First-principles data

r2SCAN+D3(BJ) predicts that C8H8Br4 (P21/c) has a hole effective mass (harmonic mean over directions) of 1.493 m0.

r2SCAN gives tetragonal LaAu4Ga3 (P4/mmm) a volume of 20.1 Å³ per atom.

TPSS gives cubic MgO (magnesium oxide) (Pm-3m) (at a pressure of 4 GPa) a hole effective mass (harmonic mean over directions) of 1.119 m0.

r2SCAN gives tetragonal Au3Mg4 (I4/mmm) (+2.4% (110) biaxial strain) a strain perpendicular to the (110) plane of -1.257 %.

r2SCAN predicts that rhombohedral ScCuO2 (+4.5% (11-20) biaxial strain) has a strain-induced change in total energy of 50.47 meV per atom and an average in-plane stress (tensile positive) of 13.56 GPa.

r2SCAN-L predicts that orthorhombic SrMgSn2Se4 (Cmmm) (+1.5% (100) biaxial strain) has a R at 589 nm of 49.62 %, a n(589 nm) of 3.921, a k (589 nm) of 2.629, a n(193 nm) of 1.523 and a k (193 nm) of 1.738.

LDA (VWN) gives tetragonal FeRhPdMn (I-4m2) (at a pressure of 3 GPa) a theoretical electronic band gap of 0.00 eV.

PBEsol+DMFT gives rhombohedral Cu2MoCl6 (R3) a largest paramagnetic-state d-shell local moment at long times of 1.895 Bohr magnetons and a largest unscreened (instantaneous) d-shell local moment of 2.444 Bohr magnetons.

GFN1-xTB (tight binding) predicts that GaB3NPAs2 (Cm) has a B_0 of 142 GPa.

HSE06 gives orthorhombic SrTaNO2 (Pmc2_1) (remark: doubtful: two programs disagree under PBEsol) a R at 589 nm of 16.94 % and a k (193 nm) of 0.968.

LDA gives Co2Cu3Al3 (Pmmm) a mean density of states in a window of roughly ±0.2 eV centred on E_F of 0.544 states/eV per atom, a spin polarization ratio near the Fermi energy of -1.40 % and a maximum atom-resolved spin moment of 0.205 Bohr magnetons.

vdW-DF-cx predicts that tetragonal Hf2ZrCo3 (P4/mmm) (remark: doubtful: it includes the strain energy of another functional's geometry) has a ΔE_f of -0.38 eV/atom.